{"compound": "diamond cubic silicon", "system": "defect pair of C on a lattice site and a C interstitial defect, charge 0, spin 1, about D2d symmetry, nucleus: Si with 4 Si at 2.35 to 2.36 Å, 9.24 Å from the atom with the most spin, mean of 8 alike", "method": "HSE06", "spin density integrated over the atom's Voronoi cell [electrons]": 0.003, "integrated s spin density inside the atomic PAW sphere [electrons]": 0.001}